## InAu2Sb (indium gold antimonide) in R-3m, No. 166, (11-20) surface, 8.3-Å-thick slab
r2SCAN results
vacuum work function: 4.56 eV

## intermetallic Hf3Mn2Ir in P4/mmm, No. 123, (1 0 1) surface, 12.0-Å-thick slab
r2SCAN results
remark: doubtful: it includes the strain energy of another functional's geometry
surface energy per unit area: 1.87 J/m^2

## CuAgZnSiS2Te2 in C2
HSE06 results
D_calc: 5.090 g/cm3
average nearest-neighbor distance ⟨d_NN⟩: 2.359 Å
lattice constant a: 7.908 Å
b-axis lattice constant: 11.66 Å
c: 5.659 Å
lattice parameter β (conventional cell): 133.1 degrees

## Nb4AlC3 MAX phase, substitutional P on the C site (P_C) (site 1 of 2), P doping level: 16.7%
r²SCAN+SOC results
N(E) within ~0.4 eV of E_F: 0.406 states/eV per atom

## In2SbP in P-4m2
LDA results
average volume per atom: 29.1 Å³/atom

## NaCd4P3 in R-3m
PBEsol+D3(BJ) results
remark: doubtful: it includes the strain energy of another functional's geometry
ΔH_f: -0.08 eV per atom

## ZrPt2S3Se3 in P3m1, No. 156, substitutional Te on the Se site (Te_Se) (site 2 of 3), 1 of 12 replaced
DD-RSH-CAM results
computed largest energy gap near the Fermi level: 0.688 eV
computed energy gap between occupied and unoccupied states: 0.688 eV

## intermetallic Ag7In3 in C2/m, No. 12
GAM results
N(E) within ~0.4 eV of E_F: 0.306 states/eV per atom

## GdRuO4 (gadolinium ruthenium oxide) in P21/c, No. 14, (0 0 1) surface, 10.8-Å-thick slab
SevenNet-l3i5 (machine-learned potential) results
remark: not the ground state
surface energy per unit area: 0.85 J/m^2

## Pt3Ga, (101) film, about 9 Å thick, with Pd for the outermost Pt
HSE06 results
N(E) within ~0.2 eV of E_F: 0.423 states/eV per atom

## SrCaMo2O8 in I-4m2, neutral Sr interstitial, 36-atom cell
MS-PBEl results
computed largest energy gap near the Fermi level: 3.751 eV
computed energy gap between occupied and unoccupied states: 0.078 eV

## intermetallic Cu2PtNiAl4 in P4/mmm, No. 123
HSE06 results
computed band gap: 0.00 eV

## MgAg2SnSe4 (magnesium silver tin selenide) in C2, No. 5
HSE06 results
CBM effective mass: 0.14 m₀

## ordered In2Si0.5Ge0.5STe2 in Amm2, No. 38
PBEsol results
D_calc: 6.120 g/cm3
average nearest-neighbor distance ⟨d_NN⟩: 2.752 Å
lattice constant a: 5.911 Å
b-axis lattice constant: 5.906 Å
c: 17.63 Å
average distance from Ge to the nearest atom: 2.517 Å

## KNa4I5 in I4/mmm, (100) surface, 9.3 Å film
PBEsol results
surface energy per unit area: 0.19 J/m^2

## Hg6SSe2Te3 in P1, No. 1, substitutional Sb on the Te site (Sb_Te) (site 1 of 3), 1 of 9 replaced
MS-B86bl results
remark: doubtful: it includes the strain energy of another functional's geometry
ΔE_sub: 0.83 eV

## intermetallic Hf5ZrRu6 in Cmmm, No. 65, neutral Zr antisite on the Hf site (Zr_Hf) (site 3 of 3), calculated in a cell of 36 atoms
r2SCAN results
N(E) within ~0.4 eV of E_F: 0.234 states/eV per atom

## Mo5Al in C2/m
EAM (force field) results
average volume per atom: 15.9 Å³/atom

## AlSiO3 in P-31m, No. 162
LAK results
CBM effective mass: 1.11 m₀

## intermetallic Nb3W4Mo in P4mm, No. 99, (1 1 0) surface, 4.5-Å-thick slab
r²SCAN+D3(BJ)-ATM+SOC results
computed band gap: 0.00 eV

## intermetallic Pt2Pd5 in C2/m, No. 12
EAM (force field) results
remark: without LO-TO splitting
highest optical phonon frequency at Γ: 203 cm-1

## ordered Hg0.5Zn0.5Se0.25Te0.75 in P3m1, No. 156, neutral Zn-site vacancy (V_Zn) (site 2 of 2), 32-atom cell, μ_i = μ_i(pure element)
r²SCAN+D3(BJ)+SOC results
remark: doubtful: it includes the strain energy of another functional's geometry
formation energy E_f: 2.21 eV

## Ca2Ru3O8 (calcium ruthenium oxide) in P1, No. 1, substitutional Ir on the Ru site (Ir_Ru) (site 2 of 3), 1 of 6 replaced
LDA results
remark: doubtful: the moment doesn't fit the electron count, so bands are partly filled on this k-mesh
net spin magnetization integrated over the cell: 0.768 Bohr magnetons
highest spin moment of any atom: 0.858 Bohr magnetons

## intermetallic Fe5Pt6Ni in Cmmm, No. 65, neutral Fe antisite on the Pt site (Fe_Pt) (next to 6 Fe, 2 Ni and 4 Pt), 36-atom cell, μ_i = μ_i(pure element)
optB88-vdW results
remark: doubtful: it includes the strain energy of another functional's geometry
formation energy E_f: 0.50 eV

## V6Ga2C (vanadium gallium carbide) in I4/mmm, No. 139, (1 0 1) surface, 8.8-Å-thick slab
PBEsol+DMFT results
long-time d-shell moment in the paramagnet (maximum over sites): 0.408 Bohr magnetons
max. d-shell μ_inst: 1.978 Bohr magnetons
quasiparticle mass enhancement: 1.393

## Pd4As (palladium arsenide) in P-421c, No. 114
PET-OMat-S (machine-learned potential) results
average volume per atom: 15.9 Å³/atom

## LaCoN3 (lanthanum cobalt nitride) in C2/m, No. 12, (0 1 0) surface, 8.0-Å-thick slab
PBEsol results
ionisation energy: 2.72 eV

## intermetallic ScMn3Ni8 in P3m1, No. 156, substitutional Cu on the Mn site (Cu_Mn) (next to 3 Mn, 12 Ni and 1 Sc), 1 of 9 replaced
PBEsol results
ΔE_sub: 0.07 eV

## Sn2OF5 in C2/m, P substituting for O, 1 in 4
PBEsol results
computed energy gap between occupied and unoccupied states: 0.725 eV

## thortveitite-type Ca2As2O7 in C2/m, (110) surface, 16.6 Å film
r²SCAN-L results
remark: doubtful: it includes the strain energy of another functional's geometry
surface energy per unit area: 0.58 J/m^2

## intermetallic LaZn5Ga7 in C2, No. 5, neutral La antisite on the Ga site (La_Ga) (next to 7 Ga, 1 La and 6 Zn), 26-atom cell, μ_i = μ_i(pure element)
HSE06 results
remark: doubtful: it includes the strain energy of another functional's geometry
formation energy E_f: 0.08 eV

## ordered TiNb4Ge1.5Si1.5 in P1, No. 1, neutral Ti antisite on the Si site (Ti_Si) (site 1 of 2), 32-atom cell, μ_i = μ_i(pure element)
optB88-vdW results
remark: doubtful: it includes the strain energy of another functional's geometry
formation energy E_f: 2.28 eV